## CuZn2AlTe4 (#121), free carriers (electrons)
HSE06 with spin–orbit coupling results
Seebeck coefficient α for a doping density of 1e+18/cm³ at room temperature: -251 uV/K
Seebeck coefficient α for a doping density of 1e+19/cm³ at room temperature: -116 uV/K
Seebeck coefficient α for a doping density of 1e+20/cm³ at room temperature: -80 uV/K
Seebeck coefficient α for a doping density of 1e+21/cm³ at room temperature: -53 uV/K

## NaInCr2O8·2H2O (C2/m)
r2SCAN results
formation energy per atom: -1.61 eV atom⁻¹

## Y4ZrN5 (#87)
r2SCAN results
free-carrier plasma frequency: 4.0 eV
rms Fermi velocity: 0.78 ×10⁶ m/s
spin-summed Fermi-level DOS: 0.14 per eV per atom
dimensionless electron–phonon coupling (EPC) strength λ: 0.35
transport EPC parameter: 0.40
phonon energy ħω where cumulative λ_tr(ω) reaches λ_tr/2: 43 meV

## BaSn2 (#164)
r2SCAN results
per-axis rms displacement of Ba atoms from equilibrium at 0 K: 0.044 angstrom
per-axis rms displacement of Sn atoms from equilibrium at 0 K: 0.042 angstrom

## CdIn2Se4 (P-42m)
r2SCAN and r2SCAN+rVV10 results
remark: signs depend on the cell's orientation
ionic contribution to the Pockels coefficient r63: -0.95 pm/V
ionic contribution to the Pockels coefficient r41: -0.53 pm/V

## Ba2MgMoO6 (Fm-3m), holes
r2SCAN with spin–orbit coupling results
Seebeck coefficient α for a doping density of 1e+18/cm³ at 900 K: 860 uV/K
Seebeck coefficient α for a doping density of 1e+19/cm³ at 900 K: 662 uV/K
Seebeck coefficient α for a doping density of 1e+20/cm³ at 900 K: 464 uV/K
Seebeck coefficient α for a doping density of 1e+21/cm³ at 900 K: 266 uV/K

## Ni3Ge2 (#51)
r2SCAN results
dimensionless electron–phonon coupling (EPC) strength λ: 0.32
percentage of the electron-phonon coupling constant λ from the three lowest branches: 32 %
superconducting critical temperature T_c: 0.00 K
T_c^aniso: 0.00 K
electronic specific heat coefficient γ including electron-phonon enhancement: 7.7 mJ/(K² mol of formula units)
spin-summed Fermi-level DOS: 0.50 per eV per atom

## NiMnFeS3 (P21/m)
r2SCAN+rVV10 results
average phonon frequency ⟨ω⟩: 210 1/cm
Debye temperature from the first moment of the phonon density of states: 404 K
maximum phonon gap width Δω_max: 14 1/cm
ZPVE: 39.1 meV per atom
specific heat at constant volume at 298 K: 0.511 J g⁻¹ K⁻¹

## VOCl (Pmmn), at 600 K
r2SCAN+U+rVV10 results
heat-carrier mean free path (median): 13 nm
median v_g (heat carriers): 3.4 km s⁻¹
τ_median of heat-conducting phonons: 4.2 ps

## Ge4SeS3 (#2), at 300 K
r2SCAN+rVV10 results
median velocity of phonons carrying heat along the best-conducting direction: 1.8 km s⁻¹
median lifetime of the phonons responsible for heat conduction along the easiest heat-flow direction: 12 ps

## BiPdSbO6 (#149)
r2SCAN results
largest electro-optic tensor element r_ij: 4.95 pm/V
maximum electro-optic figure of merit n³r: 90.4 pm/V
largest n³r divided by the dielectric constant along the field: 4.59 pm/V

## Bi2NiO6 (#136), at 300 K
r2SCAN+U results
frequency below which phonons contribute 50% of κ_L: 63 1/cm
frequency below which phonons contribute 90% of κ_L: 155 1/cm